{"formula": "tetragonal Sc₅IrZn₄", "sg": "P4/mmm", "case": "Mg_Sc defect (site 1 of 3), 1 out of 20", "xc": "r2SCAN", "unit-cell parameter a [Å]": 3.290, "lattice parameter c [Å]": 16.61, "⟨d⟩ from the doped site to its 8 NNs [Å]": 2.809, "volume change per atom [%]": -0.485}
{"formula": "tetragonal AgZn₂BO₄", "sg": "I-42m", "xc": "PBEsol", "remark": "doubtful", "static ε_r": 10.9}
{"formula": "rhombohedral PbCd₅Se₆", "sg": "R3", "case": "neutral Va_Se defect (site 3 of 4), 24-site supercell, all Δμ = 0 relative to the elemental phases", "xc": "r2SCAN", "ΔE_f [eV]": 2.67}
{"formula": "rhombohedral VTe₂H", "sg": "R3m", "case": "nanosheet, 2-layer-thick film", "xc": "r2SCAN", "CBM depth below vacuum [eV]": 4.08}
{"formula": "hexagonal Ca₂AuZn₂As₃", "sg": "P6₃/mmc", "case": "Sb_As defect (3-fold site), 1 out of 18", "xc": "r2SCAN", "unit-cell parameter a [Å]": 4.314, "lattice parameter c [Å]": 21.88, "⟨d⟩ from the doped site to its 3 NNs [Å]": 2.592, "volume change per atom [%]": 1.132}
{"formula": "ZnGa2O4", "sg": "I41/amd", "case": "Ag substituting for Ga, 1 in 8", "xc": "vdW-DF2", "remark": "doubtful: it includes the strain energy of another functional's geometry", "substitution energy E_sub [eV]": 5.20}
{"formula": "orthorhombic ZrCo₃Ni₃Si₆", "sg": "Cmm2", "xc": "PBEsol", "formation enthalpy [eV per atom]": -0.67}
{"formula": "Ba2RuAlO6", "sg": "Fm-3m", "case": "neutral Ba vacancy, 30-atom cell", "xc": "r2SCAN", "remark": "not the ground state", "average outward displacement of the defect's nearest neighbors [Å]": 0.011, "greatest distance moved by any host atom [Å]": 0.085}
{"formula": "monoclinic AgHg₂InS₄ (010) surface", "sg": "Cm", "case": "8.2 Å thick film", "xc": "HSEsol", "remark": "doubtful: it includes the strain energy of another functional's geometry", "E_surf [J m⁻²]": 0.30}
{"formula": "scheelite-type BaWO4", "sg": "I41/a", "case": "neutral W vacancy, 24-atom cell, from the pure elements", "xc": "HSE06", "remark": "doubtful: it includes the strain energy of another functional's geometry", "ΔE_f [eV]": 17.77}
{"formula": "Y3Sc2InN6", "sg": "Cmmm", "case": "(010) surface, 7.1 Å film", "xc": "r2SCAN+D3(BJ)-ATM", "CBM depth below vacuum [eV]": 1.86}
{"formula": "tetragonal Ta₄Mo", "sg": "I4/m", "xc": "EAM (force field)", "V/N [Å3/atom]": 17.5}
{"formula": "tetragonal sodium aluminum iodide (NaAlI₄)", "sg": "I-4", "case": "(100) facet, 17.8 Å thick film", "xc": "r2SCAN+rVV10", "theoretical E_g (direct) [eV]": 4.392}
{"formula": "Hf5CN4", "sg": "I4/mmm", "xc": "PBEsol", "remark": "without LO-TO splitting", "highest-frequency Γ mode without LO–TO splitting [1/cm]": 593}
{"formula": "MgSc3Ir2", "sg": "P4/mmm", "xc": "PET-MAD-S 1.6 (machine-learned potential)", "shear modulus (VRH average) [GPa]": 31.83, "Young's modulus (Voigt–Reuss–Hill average) [GPa]": 83.32, "c11 [GPa]": 135.4, "c12 [GPa]": 56.19, "c13 [GPa]": 65.93, "c33 [GPa]": 66.02}
{"formula": "HgZn4S3Se2", "sg": "Imm2", "case": "(100) surface, 7.9 Å film", "xc": "PET-MAD-S 1.6+D3(BJ) (machine-learned potential)", "E_surf [J m⁻²]": 0.56}
{"formula": "Mg2BiN", "sg": "R-3m", "case": "(11-20) surface, 6.6 Å film", "xc": "HSE06", "theoretical energy band gap [eV]": 0.39}
{"formula": "orthorhombic KRbAsOF₅", "sg": "Imm2", "xc": "OFR2", "V/N [Å3/atom]": 16.0}
{"formula": "Ta4Mo3", "sg": "R-3m", "case": "(0001) surface, 19.6 Å film", "xc": "r2SCAN-L", "E_vac − E_F [eV]": 3.74}
{"formula": "tetragonal tungsten hemiboride (W₂B)", "sg": "I4/mcm", "case": "Nb_W defect, 1 out of 16", "xc": "r2SCAN+SOC", "substitution energy E_sub [eV]": -0.49}
{"formula": "trigonal TlCrOsO₆", "sg": "P312", "xc": "PBEsol", "shear modulus (VRH average) [GPa]": 27.95, "Young's modulus (Voigt–Reuss–Hill average) [GPa]": 69.82, "c11 [GPa]": 168.3, "c12 [GPa]": 76.53, "c13 [GPa]": 17.87, "c33 [GPa]": 28.11}
{"formula": "β′-Mg₉Si₅", "case": "Mo_Mg defect (11-fold site), 1 out of 18", "xc": "PBEsol", "average DOS within approximately ±0.4 eV of the Fermi level [states/eV per atom]": 0.303}
{"formula": "Ti3RuZn2", "sg": "P4/mmm", "case": "(101) surface, 8.8 Å film", "xc": "r2SCAN", "E_vac − E_F [eV]": 3.82}
{"formula": "Cs2K2HgSb2", "sg": "R-3m", "case": "(11-20) surface, 12.2 Å film", "xc": "r2SCAN", "theoretical energy band gap [eV]": 0.96}